Compound; Symmetry; Functional; Average volume per atom [Å^3/atom]
Li3GeBO5; P21/c; B3LYP; 9.2
LiMgNiZn3; P63mc; DFT-HSE06; 15.1
Zr2CO2; P-3m1; DFT-r2SCAN; 12.0
ordered W0.5Mo0.5O3; Pnma; r²SCAN+U; 14.1
ScMoB4; Pbam; r²SCAN+rVV10; 9.8
Ag2Hg2SiSe3S2; C2; DFT-r2SCAN; 24.9
Cs3TlLa4Ta4WO21; Pm; DFT-PBEsol; 18.0
La3PbC; Pm-3m; r²SCAN+rVV10; 28.4